[rSCAN] Pb4Si5Ge3 (P3m1) (remark: doubtful: it includes the strain energy of another functional's geometry): PbGe2–PbSi2 mixing energy (P-6m2 endmembers as reference) = 16.46 meV/atom